Simulation summary

monoclinic NaBiZr$_{2}$O$_{6}$ in C2/m, monoclinic, neutral zirconium vacancy (VZr), 30-atom supercell by AM05 → computed electronic gap between occupied and empty levels 1.427 eV